Computed values

| formula | case | theory | remark | highest filled level relative to the wurtzite phase's (aligned at the anions) [eV] | lowest empty level relative to the wurtzite phase's (aligned at the anions) [eV] |
|---|---|---|---|---|---|
| rock salt-type Al$_{0.75}$Sc$_{0.25}$N:B (2.08% of cations) | cell and ions relaxed to zero stress, single Al$_{35}$Sc$_{12}$BN$_{48}$ SQS cell | HSE06 on r2SCAN+rVV10 geometries | not checked against measurements | 1.02 | -0.66 |
| ZB GaN:Zn,O (4.17% of cations replaced by Zn, 4.17% of anions by O) | cell and ions relaxed to zero stress, single Ga$_{46}$Zn$_{2}$N$_{46}$O$_{2}$ SQS cell | HSE06 on r2SCAN+rVV10 geometries | not checked against measurements | 0.05 | -0.18 |
| sphalerite-type Ga$_{0.75}$Sc$_{0.25}$N with Gd occupying 16.7% of the cation sublattice | cell and ions relaxed to zero stress, single Ga$_{28}$Sc$_{12}$Gd$_{8}$N$_{48}$ SQS cell | HSE06 on r2SCAN+rVV10 geometries | not checked against measurements; 4f levels left out | 0.01 | -0.13 |
| rock-salt AlN with 18.8% Si substitution and 6.25% compensating cation vacancies (both per cation site) | cell and ions relaxed to zero stress, single Al$_{36}$Si$_{9}$N$_{48}$ SQS cell | HSE06 on r2SCAN+rVV10 geometries | not checked against measurements | -0.22 | 0.26 |
| sphalerite-type Al$_{0.67}$Sc$_{0.33}$N with Y occupying 8.33% of the cation sublattice | cell and ions relaxed to zero stress, single Al$_{28}$Sc$_{16}$Y$_{4}$N$_{48}$ SQS cell | HSE06 on r2SCAN+rVV10 geometries | not checked against measurements | 0.00 | -0.66 |
| beryllium-doped cubic rocksalt Al$_{0.75}$Sc$_{0.25}$N (6.25% of cation sites) with a compensating nitrogen deficiency of 2.08% of the N sites | cell and ions relaxed to zero stress, single Al$_{33}$Sc$_{12}$Be$_{3}$N$_{47}$ SQS cell | HSE06 on r2SCAN+rVV10 geometries | not checked against measurements | 0.99 | 0.03 |
| sphalerite-type GaN with Sc occupying 41.7% of the cation sublattice | cell and ions relaxed to zero stress, single Ga$_{28}$Sc$_{20}$N$_{48}$ SQS cell | HSE06 on r2SCAN+rVV10 geometries | not checked against measurements | 0.01 | 0.34 |
| zinc blende Ga$_{0.75}$Sc$_{0.25}$N in which O replaces 6.25% of the anions and 2.08% of the cation sites are vacant for charge compensation | cell and ions relaxed to zero stress, single Ga$_{35}$Sc$_{12}$N$_{45}$O$_{3}$ SQS cell | HSE06 on r2SCAN+rVV10 geometries | not checked against measurements | 0.05 | -0.21 |